First-principles data

We ran harmonic transition-state theory on rev-vdW-DF2 on the reaction Ti(CH3)2Cp2* → Ti(CH2)(CH3)Cp2* + H* on Si-terminated TiSi(210) (axes b < c < a) (remark: this method missed its lab check on barriers; the barrier may be too low, as DFT didn't follow the whole path) and found that its log10 of the forward rate constant in s⁻¹ (200 °C) is 3.4, its log10 of the forward rate constant in s⁻¹ (300 °C) is 5.0, its log10 of the forward rate constant in s⁻¹ (400 °C) is 6.1, its log10 of the backward rate constant in s⁻¹ (300 °C, per site at unit coverages) is 1.6 and its log10 of the reaction probability per collision from the gas (300 °C) is -3.7.
When a V_Si center in HfSiO₄ (I4₁/amd) (charge 0, spin 1, about C1 symmetry, nucleus: Hf with 8 O at 2.01 to 2.39 Å, 3.32 Å from the atom with the most spin) is calculated with PBEsol on HSE06 geometries (remark: a lower, rearranged state exists; the state is in doubt; the isotropic part lacks core polarization), the isotropic ¹⁷⁷Hf hyperfine coupling a is 6.85 MHz and the axial ¹⁷⁷Hf hyperfine coupling b (A∥ = a + 2b) is 1.69 MHz.
When Si (Fd3̄m) (under uniaxial tension along [100], all other stress components relaxed) is calculated with RPBE (remark: the same calculation in r2SCAN missed its lab check), the ideal tensile strength (first peak of the true stress) is 25.9 GPa.
We ran DD-PBE0 on F_O in amorphous In-Ga-Zn-O (In:Ga:Zn = 4:2:3) (O site originally coordinated by Ga (1.80 Å), Zn (1.89 Å) and In (2.14 Å), EF at the CBM, referenced to ½F₂ and ½O₂) (remark: a learned potential made the glass; not checked against measurements; one site in one model; the ion has left its site, so it's more like an interstitial near a neutral vacancy) and found that its formation energy (charge -1) is 0.35 eV.
When the aqueous cleavage of the Sn-O bond of Sn(OH)3-OIn(OH)2(H2O) (a cluster model of an oxide of In, Ga, Zn or Sn, such as IGZO or ITO) by water (hydrolyzed in pure water, 3 more waters included explicitly) is calculated with PBE0-D3(BJ)/SMD//B3LYP-D4 (remark: this method missed its lab check; the change with temperature is unreliable; the metal has fewer neighbors than in many solids, so may react far more easily than its film; the metal may hold too few waters; ωB97M-V's barriers on metals are below measured ones; forms with a further bridge, which can be much lower, were left out), the log10 of the Eyring rate per bond in s⁻¹ (80 °C, in pure water) is 6.0 and the log10 of the Eyring rate per bond in s⁻¹ (160 °C, in pure water) is 7.2.
When the L12 Al3Sc(111) / C11b MoSi2(110) junction (listed bottom to top, common cell with 4:7 surface unit cells, peak strain 1.8%, successive crystals' close-packed directions rotated 10°) is calculated with PBEsol + Landauer transport (remark: the same calculation in r2SCAN missed its lab check on sharp joins of pure metals; an idealized interface; sensitive to the cell, as the crystal has few channels), the specific resistance is 8.65 fΩ m², the mean electron reflection probability (incident from the lower Al3Sc) is 86.5 %, the mean electron reflection probability (incident from the upper MoSi2) is 40.3 % and the Landauer conductance per area is 0.07330 ×10¹⁵ S/m².
When reacted B2H6 (split into B2H5 (on Ni and Si) and H (on Si)) on clean (010) face of orthorhombic NiSi (Pnma, shortest axis b) (0.89 nm⁻² coverage) is calculated with r2SCAN on r2SCAN+rVV10 geometries (remark: the thin slab distorts; the surface is metastable, as it has a lower form; other products may be lower), the work function with the adsorbate is 4.67 eV.
When hydrolytic Si–N scission mediated by aqueous H₃PO₄ in a Si(OH)₃-N(SiH₃)₂ cluster representing silicon nitride (1 M etchant, 3 more waters treated explicitly, associative channel) is calculated with r2SCAN-D4/SMD//B3LYP-D4 (remark: this method missed its lab check; the change with temperature is unreliable; ωB97M-V's Si-N barriers are far below those from measured etch rates), the log10 of the Eyring rate per bond in s⁻¹ (80 °C, 1 mol/L of etchant) is 0.3 and the log10 of the Eyring rate per bond in s⁻¹ (160 °C, 1 mol/L of etchant) is 0.5.
We ran LAK on r2SCAN geometries on a Zn atom (bonded to 4 O; 3.63 Å from the defect) at an O vacancy (charge 0; the missing O was bonded to 2 In, 1 Ga and 1 Zn; nearest metals In at 1.9 Å, In at 2.2 Å, Ga at 2.4 Å, Zn at 3.0 Å and Zn at 3.4 Å) in amorphous oxide with a metal composition of In:Ga:Zn = 2:1:3 (remark: such values missed their lab check; a learned potential made the glass; includes a lasting rearrangement of the glass; the sign means little, as η is near 1) and found that its quadrupole coupling C_Q of ⁶⁷Zn is 13.1 MHz.
When the reaction 3 MoO2I2(g) + SiH(CH3)3(g) → Mo(s) + 2 MoOI3(g) + SiO(g) + 3 CO(g) + 5 H2(g) is calculated with ωB97M(2) with measured sublimation enthalpies (remark: the same calculation in ωB97M-V missed its lab check), the reaction enthalpy at 298 K is 6.82 eV.
We ran B3LYP-D4/C-PCM on the intermediate in the aqueous oxidation of the Si-Si bond of Si(OH)3-SiH3 (a cluster model of silicon) by peracetic acid (3 further explicit waters, etchant at 1 mol/L, multistep oxidation; at this point: adduct) and found that its Si-Si distance (bond to the leaving group) is 2.376 Å.
When the elementary step Mo(PF₃)₆* + * → Mo(PF₃)₅* + PF₃* on Si-terminated Mo₃Si(110) is calculated with harmonic transition-state theory on rev-vdW-DF2 (remark: this method missed its lab check on barriers; a ligand is bound by another atom than usual), the log10 of the backward rate constant in s⁻¹ (300 °C, per site at unit coverages) is -6.3.